rhombohedral Na3Ag3HgF8 [R-3m] | r2SCAN | V/N: 15 Å3/atom
monoclinic CaFe3F9 [P2_1/m] | r2SCAN+U shifted to the HSE06 gap | calculated absorption onset relative to the band gap: 1.99 eV | photon energy at which the direct absorption coefficient reaches 10 μm⁻¹: 3.71 eV | linear absorption coefficient (direct transitions, 589 nm): 0.00 per μm | theoretical maximum power conversion efficiency of a 0.5 μm thick solar cell from direct absorption: 2.4 %
monoclinic GdTa3O9 [C2/m] | r2SCAN shifted to the HSE06 gap | photon energy at which the direct absorption coefficient reaches 1 μm⁻¹: 4.66 eV | calculated absorption onset relative to the band gap: 0.64 eV | photon energy at which the direct absorption coefficient reaches 10 μm⁻¹: 5.23 eV | linear absorption coefficient (direct transitions, 589 nm): 0.00 per μm | theoretical maximum power conversion efficiency of a 0.5 μm thick solar cell from direct absorption: 0.0 %
hexagonal HfZrCSe [P-6m2] | r2SCAN | V/N: 16 Å3/atom